DFT results

gallium nitride GaN by RPBE -> highest phonon at Γ with LO-TO splitting 682 cm⁻¹; vs measured: zone-centre LO phonon 730 cm⁻¹